amorphous WO3 with 4.1 OH per nm² (a model of tungsten's native oxide), reaction O-H* + Ru(acac)2(CO)2 → O-Ru(acac)(CO)2* + Hacac (Ru(acac)2(CO)2 = bis(acetylacetonato)dicarbonylruthenium), 1.46 nm² cell, gas at 10 Pa | transition-state theory on ωB97M-V//r²SCAN+rVV10 (remark: not checked against measurements; one patch of a glass that a learned potential made) | E_a,des of the gaseous product at 250 °C (Arrhenius) 0.89 eV | log10 of the rate coefficient for desorption of the gaseous product in s⁻¹ at 250 °C 10.1
non-crystalline HfO2 with 6.7 surface OH groups per square nanometer, reaction O-H* + Hf(NMe2)4 → O-Hf(NMe2)3* + HNMe2 (Hf(NMe2)4 = tetrakis(dimethylamido)hafnium), 1.19 nm² supercell, gas pressure 10 Pa | transition-state theory on ωB97M-V//r²SCAN+rVV10 (remark: not checked against measurements; one patch of a glass that a learned potential made; with estimated vibrations) | E_a,des of the gaseous product at 250 °C (Arrhenius) 0.96 eV | log10 of the rate coefficient for desorption of the gaseous product in s⁻¹ at 250 °C 10.0
non-crystalline TiO2 with 4.1 surface OH groups per square nanometer, reaction O-H* + Ti(NMe2)4 → O-Ti(NMe2)3* + HNMe2 (Ti(NMe2)4 = tetrakis(dimethylamido)titanium) at a full inhibitor layer of aniline (bound by aniline + OH* → C6H6N* + H2O; 2.7 per nm²), 1.46 nm² supercell, gas pressure 10 Pa | transition-state theory on rev-vdW-DF2//r²SCAN+rVV10 (remark: not checked against measurements; a surface atom is drawn up, over an unknown barrier; one patch of a glass that a learned potential made; with estimated vibrations) | E_a,des of the gaseous product at 250 °C (Arrhenius) 0.94 eV | log10 of the rate coefficient for desorption of the gaseous product in s⁻¹ at 250 °C 9.1
clean W(110), reaction C6H6N* + H2O → aniline + OH* at a full inhibitor layer of aniline (bound by aniline → C6H6N* + ½ H2; 2.0 per nm²), 1.48 nm² supercell, gas pressure 10 Pa | transition-state theory on optB88-vdW//r²SCAN+rVV10 (remark: r2SCAN+rVV10 missed its lab check on layers' densities and losses) | E_a,des of the gaseous product at 250 °C (Arrhenius) 2.23 eV | log10 of the rate coefficient for desorption of the gaseous product in s⁻¹ at 250 °C -1.4
hydroxylated monoclinic ZrO2(-111), with 4.5 bridging OH per nm², reaction O-H* + Si(nPr)(OMe)3 → O-Si(nPr)(OMe)2* + MeOH (Si(nPr)(OMe)3 = trimethoxy(propyl)silane), 1.33 nm² cell, gas at 10 Pa | transition-state theory on optB88-vdW//r²SCAN+rVV10 (remark: not checked against measurements) | E_a,des of the gaseous product at 250 °C (Arrhenius) 0.83 eV | log10 of the rate coefficient for desorption of the gaseous product in s⁻¹ at 250 °C 8.8
non-crystalline SiO2 with 4.1 surface OH groups per square nanometer, reaction OH* + benzotriazole → C6H4N3* + H2O, 1.45 nm² supercell, gas pressure 10 Pa | transition-state theory on r²SCAN+rVV10 (remark: not checked against measurements; one patch of a glass that a learned potential made; the slab has a lower form) | E_a,des of the gaseous product at 250 °C (Arrhenius) 0.48 eV | log10 A (s⁻¹) for desorption of the gaseous product at 250 °C 15.3 | log10 of the rate coefficient for desorption of the gaseous product in s⁻¹ at 250 °C 10.6
amorphous Al2O3 with 7.2 OH per nm², reaction O-H* + SiHCl3 → O-SiHCl2* + HCl, 1.11 nm² cell, gas at 10 Pa | transition-state theory on optB88-vdW//r²SCAN+rVV10 (remark: not checked against measurements; one patch of a glass that a learned potential made; other bonds change too; the slab has a lower form) | E_a,des of the gaseous product at 250 °C (Arrhenius) 0.37 eV | log10 of the rate coefficient for desorption of the gaseous product in s⁻¹ at 250 °C 11.1
a-Si3N4 with 4.3 NH2/nm² and 4.3 NH/nm², reaction N-H* + Si2Cl6 → N-Si(SiCl3)Cl2* + HCl, 1.16 nm² supercell, gas pressure 10 Pa | transition-state theory on HSE06-D3(BJ)//r²SCAN+rVV10 (remark: not checked against measurements; its edge-sharing tetrahedra may be unusually reactive; one patch of a glass that a learned potential made; the adsorbed by-product has given its proton to another atom; the slab has a lower form) | E_a,des of the gaseous product at 250 °C (Arrhenius) 0.76 eV | log10 of the rate coefficient for desorption of the gaseous product in s⁻¹ at 250 °C 9.2
non-crystalline Ta2O5 with 4.7 surface OH groups per square nanometer, reaction O-H* + Si(nPr)(OMe)3 → O-Si(nPr)(OMe)2* + MeOH (Si(nPr)(OMe)3 = trimethoxy(propyl)silane), 1.27 nm² supercell, gas pressure 10 Pa | transition-state theory on ωB97M-V//r²SCAN+rVV10 (remark: not checked against measurements; one patch of a glass that a learned potential made; other bonds change too; the slab has a lower form) | E_a,des of the gaseous product at 250 °C (Arrhenius) 0.67 eV | log10 of the rate coefficient for desorption of the gaseous product in s⁻¹ at 250 °C 9.7
model native oxide of Mo: a-MoO3, 4.1 OH nm⁻², reaction C3H9OSi* + H2O → C3H10OSi + OH* at a full inhibitor layer of (dimethylamino)trimethylsilane (bound by SiMe3(NMe2) + H* → SiC3H9* + C2H7N; 2.7 per nm²), 1.46 nm² supercell, gas pressure 10 Pa | transition-state theory on HSE06-D3(BJ)//r²SCAN+rVV10 (remark: r2SCAN+rVV10 missed its lab check on layers' densities and losses; one patch of a glass that a learned potential made) | E_a,des of the gaseous product at 250 °C (Arrhenius) 0.73 eV | log10 of the rate coefficient for desorption of the gaseous product in s⁻¹ at 250 °C 11.7
clean Ru(0001), reaction [C7H5O]* + Ru(tmm)(CO)3 → [C7H5O]Ru(tmm)(CO)2* + CO (Ru(tmm)(CO)3 = tricarbonyl(trimethylenemethane)ruthenium) at a full inhibitor layer of benzaldehyde (bound by benzaldehyde → C7H5O* + ½ H2; 2.5 per nm²), 1.57 nm² supercell, gas pressure 10 Pa | transition-state theory on optB88-vdW//r²SCAN+rVV10 (remark: not checked against measurements; with estimated vibrations) | E_a,des of the gaseous product at 250 °C (Arrhenius) 0.28 eV | log10 of the rate coefficient for desorption of the gaseous product in s⁻¹ at 250 °C 11.9
clean Cu(111), reaction C4H10N* + H2O → BuNH2 + OH* at a full inhibitor layer of butylamine (bound by BuNH2 → C4H10N* + ½ H2; 6.1 per nm²), 1.48 nm² supercell, gas pressure 10 Pa | transition-state theory on r²SCAN+rVV10 (remark: this method missed its lab check on layers' densities and losses; with estimated vibrations) | E_a,des of the gaseous product at 250 °C (Arrhenius) 0.62 eV | log10 A (s⁻¹) for desorption of the gaseous product at 250 °C 19.0 | log10 of the rate coefficient for desorption of the gaseous product in s⁻¹ at 250 °C 13.0